DFT results

formula	symmetry	case	theory	remark	result
In-Zn-O in the amorphous phase (In:Zn at. ratio 1:3)	-	O atom (bonded to 1 In and 3 Zn at 1.94 to 2.16 Å), quenched sample no. 6, free of defects	r2SCAN with semicore states	such values missed their lab check; a learned potential made the glass	¹⁷O quadrupolar coupling constant C_Q -1.52 MHz
an N vacancy with added F near the interface of h-BN on monolayer WSe2	-	1.9 Å into the h-BN from interface 1	HSE06+D3(BJ)	one site in one model	M$_{tot}$ (spin) for charge state +1 1 μB; shortest bond length of the F atom, to B, charge state +1 1.507 Å; intrinsic atomic orbital charge, F atom, q = +1 -0.16 e; largest Hirshfeld atomic magnetic moment, on B, in charge state +1 0.54 μB
amorphous mixed oxide of indium, gallium and zinc in the atomic proportions 2:1:2	-	H atom (neighbours Ga at 1.59 Å (which has 3 O), Zn at 1.76 Å (3 O); nearest O at 2.61 and 2.67 Å) at an O vacancy with one H 3.3 Å away (charge 0; as H on metal; the missing O was bonded to 1 In, 1 Ga and 1 Zn; the metals nearest to the vacant site are In at 1.7 Å, Zn at 2.1 Å, In at 2.2 Å, Ga at 3.4 Å and In at 3.5 Å)	HSE06 on r2SCAN geometries	a learned potential made the glass; this form is never the stable one in HSE06	s-like net spin within the atom's PAW radius 0.001 electrons
glassy Ga$_{2}$O$_{3}$	-	one triplet O2 molecule, at one cell's bottleneck, in a ring of 5 Ga and 5 O atoms, centred 1.44 Å from the nearest atom of the undisturbed glass, closest contact O to Ga 2.17 Å	PBE0-D3(BJ) on r2SCAN+rVV10 geometries	not checked against measurements; a learned potential made the glass; bonds of the glass change; the search can miss sites where the gas takes an electron or reacts; the gas is partly an ion, which semilocal DFT favours	activation energy for permeation, from the gas phase to the top of the easiest path through the glass 3.66 eV; energy barrier for diffusion along the easiest path through the glass (highest point minus lowest-energy site) 2.83 eV
interstitial La in amorphous Ru$_{50}$Zr$_{50}$	-	optimized from starting points in the largest free-volume pockets, avg. over sites	r²SCAN	a learned potential made the glass	QTAIM charge of La at the saddle point of the hop with the smallest migration barrier 0.76 e; V$_{Bader}$(La) at the lowest-barrier saddle point 21.2 Å3; on-site magnetic moment of lanthanum at the saddle point of the lowest-activation-energy hop 0 μB; NN distance of La (saddle point, lowest-barrier hop) 2.64 Å
Ni3Al	Pm-3m	interstitial I, another low site, I takes a site of Al and pushes that atom out, I next to 12 Ni, one Al atom moved from its own site to a site of Ni, host Ni displaced off the lattice sites, 0.04 Å from the nearest ideal Al site	PBEsol on rescaled r2SCAN geometries	not checked against measurements; run without spin, though r2SCAN would give the crystal moments; the lowest interstitial has a host atom off its site, which may take a high barrier to reach; the small cell strains the interstitial, raising its energy	relative energy (above r2SCAN's most stable site, which has I next to 12 Ni, one Al atom moved from its own site to a site of Ni, host Ni displaced off the lattice sites; without zero-point energy) 0.06 eV
fluorinated monoclinic HfO$_{2}$(001) with 7.6 × 10¹⁴ bridging F atoms/cm²	-	O atom (bonded to 2 O) of intact adsorbed O3, surface coverage 0.95 nm⁻²	r2SCAN+rVV10	one of several forms of this termination; the surface is metastable, as it has a lower form	shortest O–O bond 1.25 Å; largest bonded O–O distance 1.28 Å; z coordinate relative to the highest non-hydrogen atom of the slab without adsorbate 1.8 Å
In-Ga-O in the amorphous phase (In:Ga at. ratio 3:1)	-	O atom (bonded to 1 In and 2 Ga at 1.82 to 2.14 Å), quenched sample no. 5, free of defects	LAK on r2SCAN geometries	such values missed their lab check; a learned potential made the glass	¹⁷O quadrupolar coupling constant C_Q 5.29 MHz
amorphous Ga-Zn oxide (Ga:Zn = 2:1)	-	Ga atom (bonded to 5 O at 1.85 to 2.11 Å), defect-free, quenched sample 5	LAK on r2SCAN geometries	such values missed their lab check; a learned potential made the glass	⁷¹Ga quadrupole coupling constant (C_Q) -21.0 MHz
wurtzite ZnO	P63mc	Os on Zn's site, charge +3, spin 1/2, about Cs symmetry, nucleus: Zn with 3 O at 1.89 to 1.97 Å, 3.11 Å from the atom with the most spin	HSE	the isotropic part lacks core polarization	⁶⁷Zn A-tensor principal value closest to zero 12.3 MHz; zinc-67 hyperfine interaction along the principal axis of intermediate coupling strength 12.7 MHz; ⁶⁷Zn principal hyperfine coupling constant (largest in magnitude) 14.2 MHz
aqueous [Hf(C2O4)2(OH)(H2O)2]⁻	-	pentagonal bipyramidal, singlet, ligand bound by 4 carboxyl O; ligand, in any protonation state: oxalate	B3LYP-D4/C-PCM with no outer waters	-	oxygen–hydrogen bond length for the most positive hydrogen 0.971 Å; zero-point energy (ZPE) 296.0 kJ/mol; number of atoms coordinated to Hf 7
AlHF adsorbed on Al-terminated Ni2Al3(10-11)	-	-	rev-vdW-DF2	-	q$_{ads}$ (Bader) -0.60 e; work function change upon adsorption at one adsorbate per 1.21 nm² 0.78 eV; top harmonic vibrational frequency of the adsorbed species 1434 cm-1
the reaction AlH(CH3)2* → AlH(CH3)* + CH3* on Al-terminated Al3Ti(110) precovered with 15.0 F per nm²	-	1.4 nm² cell	harmonic transition-state theory on RPBE//rev-vdW-DF2	the layer has a lower arrangement that the search missed; the barrier may be too high, as the path starts above the reactants' lowest state; the saddle has no imaginary mode on a rigid slab; the surface itself rearranges; the layer rearranges into a higher form than its reference, and a lower one may exist; may include a further rebuilding of the surface; the saddle is mainly another motion than the bond's breaking	log10(reaction probability per collision from the gas) at 300 °C, site blocking by the layer ignored -19.8
Cl interstitial in amorphous In-Ga-O (In:Ga = 2:1)	-	averaged across sites	DD-PBE0 + transition-state theory with r2SCAN prefactors	a learned potential made the glass; not checked against measurements; a lower hop is often missed; one hop doesn't show how mobile it is	log10 Γ for the lowest-barrier hop of Cl to another site, Γ in s⁻¹, q = -1, 100 °C -4.7; log10 Γ for the lowest-barrier hop of Cl to another site, Γ in s⁻¹, q = -1, 250 °C 0.3; log10 Γ for the lowest-barrier hop of Cl to another site, Γ in s⁻¹, q = -1, 400 °C 3.1
Cu(hfac)(vtms) adsorbed on Al-terminated θ-CuAl2(001) precovered with 1.6 hfac per nm²	-	1.83 nm² cell, hfac: hexafluoroacetylacetonate, vtms: vinyltrimethylsilane, SiC5H12	RPBE//rev-vdW-DF2	the same calculation in rev-vdW-DF2 missed its lab check on clean surfaces; the surface itself rearranges; the layer rearranges into a higher form than its reference, and a lower one may exist	chemisorption or physisorption energy (negative if bound) 0.38 eV
monoclinic ZrO$_{2}$	-	substitutional Ir impurity at the Zr site, charge -2, spin 1/2, about C1 symmetry, nucleus: O with 1 Ir at 1.93 Å and 2 Zr at 2.03 to 2.14 Å, 1.93 Å from the atom with the most spin	HSE	this charge is never the stable one	spin-up minus spin-down p occupation in the atom's PAW sphere 0.065 electrons